## Al(N(CH3)2)2(C5H5) on the Al-terminated (100) facet of NiAl
detailed balance with unit sticking on rev-vdW-DF2 results
remark: this method missed its lab check on binding energies; an adsorbate's ring lies on the surface, and has nearly left its metal
log10 k_des (s⁻¹) at 200 °C: -22.8
log10 k_des (s⁻¹) at 300 °C: -14.8
log10 k_des (s⁻¹) at 400 °C: -9.2

## ZrI4 on the Al-terminated (110) surface of D0₂₃ ZrAl3
detailed balance with unit sticking on RPBE//rev-vdW-DF2 results
remark: the same calculation in rev-vdW-DF2 missed its lab check on binding energies
log10 k_des (s⁻¹) at 200 °C: 5.2
log10 k_des (s⁻¹) at 300 °C: 7.3
log10 k_des (s⁻¹) at 400 °C: 8.8

## Al(hfac)(CH3)2 adsorbed on Al/Cu-terminated η2-CuAl(001) (axes b < c < a), hfac: hexafluoroacetylacetonate
detailed balance with unit sticking on optB88-vdW//rev-vdW-DF2 results
remark: the same calculation in rev-vdW-DF2 missed its lab check on binding energies
log10 k_des (s⁻¹) at 200 °C: -12.1
log10 k_des (s⁻¹) at 300 °C: -6.4
log10 k_des (s⁻¹) at 400 °C: -2.5

## CHCCHCCO_ads on rhodium (100)
detailed balance with unit sticking on r2SCAN+rVV10//rev-vdW-DF2 results
remark: the same calculation in rev-vdW-DF2 missed its lab check on binding energies
log10 k_des (s⁻¹) at 200 °C: -49.0
log10 k_des (s⁻¹) at 300 °C: -36.9
log10 k_des (s⁻¹) at 400 °C: -28.5

## Al(EtCp)Cl2 adsorbed on Al/Ru-terminated RuAl(110)
detailed balance with unit sticking on RPBE//rev-vdW-DF2 results
remark: the same calculation in rev-vdW-DF2 missed its lab check on binding energies; an adsorbate's ring lies on the surface, and has nearly left its metal
log10 k_des (s⁻¹) at 200 °C: 7.1
log10 k_des (s⁻¹) at 300 °C: 9.3
log10 k_des (s⁻¹) at 400 °C: 10.7

## Al(CH3)2F adsorbed on Al-terminated Ni2Al3(10-11)
detailed balance with unit sticking on rev-vdW-DF2 results
remark: this method missed its lab check on binding energies
log10 k_des (s⁻¹) at 200 °C: -0.5
log10 k_des (s⁻¹) at 300 °C: 2.6
log10 k_des (s⁻¹) at 400 °C: 4.6